First-principles data

Task: estimate the PBE+D3(BJ) result for Hf3SnZr4S16 (space group C2/m, no. 12).
Answer: average volume per atom 21.9 A^3/atom

Task: estimate the PBE result for a S-on-Sb substitution (site 1 of 2) in Ga3AsSb2 (space group P3m1, no. 156) (in-plane biaxial strain of +3%, (0001) orientation (pseudocubic {111}), 1-in-8 substitution) (remark: doubtful).
Answer: density of states within about 0.4 eV of the Fermi energy 0.119 states/eV per atom

Q: What does PBEsol give for TaNbC (space group P3m1, no. 156)?
A: The ΔH_f is -0.61 eV atom⁻¹.

Q: What does PBE give for ScInAlAs3 (space group P3m1, no. 156)?
A: The density of states within about 0.4 eV of the Fermi energy is 0.290 states/eV per atom.